DFT results

1. cubic LiPb6Pr (Fm-3m, cubic), compare: mixture: BEEF-vdW energy of formation ΔE_f at the BEEF-vdW level -0.204 eV/atom, BEEF-vdW ensemble spread in E_form 0.071 eV/atom, spread in the energy relative to the mixture of competing phases 12 meV per atom, fraction of the ensemble in which it is lower in energy than the mixture of competing phases 1 %
2. monoclinic O2P (Cm, monoclinic), compare: mixture: BEEF-vdW (remark: relaxed again to a c axis 7% longer than its try's) energy of formation ΔE_f at the BEEF-vdW level -1.774 eV/atom, BEEF-vdW ensemble spread in E_form 0.156 eV/atom, spread in the energy relative to the mixture of competing phases 24 meV per atom, fraction of the ensemble in which it is lower in energy than the mixture of competing phases 44 %
3. Rb2SF6 (Pc), compare: mixture: BEEF-vdW (remark: relaxed again to a volume 10% larger than its try's) energy of formation ΔE_f at the BEEF-vdW level -2.190 eV/atom, BEEF-vdW ensemble spread in E_form 0.155 eV/atom, spread in the energy relative to the mixture of competing phases 7 meV per atom, fraction of the ensemble in which it is lower in energy than the mixture of competing phases 0.0 %
4. hexagonal O3PtRa (P6_3mc, hexagonal), compare: elements: BEEF-vdW energy of formation ΔE_f at the BEEF-vdW level -1.496 eV/atom, BEEF-vdW ensemble spread in E_form 0.214 eV/atom